Calculated properties

Q: What does LDA give for Ga4Al2N5As (P3m1, #156)?
A: The density of states within about 0.4 eV of the Fermi level is 0.101 states/eV per atom.

Q: What does r²SCAN+rVV10 give for neutral arsenic on the phosphorus site in AsP3 (R3, #146) (supercell size: 36 atoms, chemical potential limit: As-rich)?
A: The formation energy is 0.13 eV.

Q: What does r2SCAN give for a (110)-oriented InSn2Sb surface (I-42d, #122) (slab thickness = 9.3 Å) (remark: doubtful: the k-mesh, or the interpolation on it, may be too coarse)?
A: The work function is 4.17 eV.

Task: estimate the PET-MAD-S 1.6 (machine-learned potential) result for KPH (P1).
Answer: volume 25.6 Å³ per atom